Computed values

Formula & Symmetry & Case & Method & Remark & Result \\
\hline
CrNiP & Pnma & (001) surface, 10.0 Å film & SevenNet-l3i5 (machine-learned potential) & not the ground state & surface energy γ 1.7 J m-2 \\
Hf$_{2}$NiCu$_{3}$Al$_{2}$ & P3m1 & - & MACE-MPA-0 (machine-learned potential) & - & atomic volume 15 A^3/atom \\
RbGeF$_{2}$Cl & P2$_{1}$/m & (010) surface plane, t$_{film}$ = 18.0 Å & DFT-HSE06 & - & calculated E$_{g}$ 4.6 eV \\
Ag$_{2}$NiAu & Cmmm & - & MVS & - & calculated E$_{g}$ 0.0 eV \\
Ga$_{6}$Al$_{2}$As$_{7}$Sb & Pmm2 & - & HISS & - & calculated maximum gap around the Fermi energy 1.728 eV; calculated E$_{LUMO}$ − E$_{HOMO}$ 1.728 eV \\
Ga2Al6As5Sb3 & Cm & neutral As-on-Ga antisite (next to 2 As and 2 Sb), 32-atom cell & DFT-HSE06 & - & calculated E$_{LUMO}$ − E$_{HOMO}$ 0.251 eV; total spin magnetic moment of the cell 0.000 μ_B; maximum atom-resolved spin moment 0.000 μ_B \\
CrRu5 & P-62m & - & BLYP & - & electronic density of states near the Fermi level (within about 0.4 eV) 0.947 states/eV per atom \\
NbV$_{4}$B$_{6}$ & Cmmm & - & DFT-r2SCAN & - & electronic density of states near the Fermi level (within about 0.4 eV) 0.337 states/eV per atom \\